HSE06 hybrid DFT run on ordered CdS0.25Te0.75 (space group Pmn21), zinc substituting for cadmium (Zn_Cd) (site 3 of 3), 1/16 substitution finished: computed largest energy gap near the Fermi level = 1.597 eV, computed energy gap between occupied and unoccupied states = 1.597 eV
DFT (PBEsol) run on RaHfS3 (space group Pm) finished: computed largest energy gap near the Fermi level = 0.634 eV, computed energy gap between occupied and unoccupied states = 0.634 eV
HSE06+D3(BJ) run on MgSn3Zn4O8 (space group Pm) finished: computed largest energy gap near the Fermi level = 2.677 eV, computed energy gap between occupied and unoccupied states = 2.677 eV
r2SCAN meta-GGA run on AgK2Rb3Sb2 (space group R-3m), neutral antimony vacancy defect (v_Sb), simulation box of 32 atoms finished: computed largest energy gap near the Fermi level = 0.956 eV, computed energy gap between occupied and unoccupied states = 0.000 eV
r2SCAN meta-GGA run on ordered Ga0.2Al0.8N (space group Cm) finished: computed largest energy gap near the Fermi level = 3.847 eV, computed energy gap between occupied and unoccupied states = 3.847 eV
HSE06 hybrid DFT run on BaTiP2S8 (space group P-3) finished: computed largest energy gap near the Fermi level = 1.585 eV, computed energy gap between occupied and unoccupied states = 1.585 eV
DFT (PBEsol) run on MoK3O3F3 (space group R3) finished: computed largest energy gap near the Fermi level = 4.056 eV, computed energy gap between occupied and unoccupied states = 4.056 eV
r2SCAN+rVV10 run on La2PbCl2 (space group P-3m1), neutral La vacancy, 30-atom cell finished: computed largest energy gap near the Fermi level = 0.406 eV, computed energy gap between occupied and unoccupied states = 0.000 eV